{"formula": "D88 pentavanadium trisilicide", "case": "dilute-limit Te incorporation", "xc": "r²SCAN", "remark": "it replaces Si", "change of volume [Å³ per solute atom]": 8.9}
{"formula": "hexagonal palladium silicide", "case": "dilute-limit Sb incorporation", "xc": "r²SCAN", "remark": "it replaces Si", "change of volume [Å³ per solute atom]": 10.5}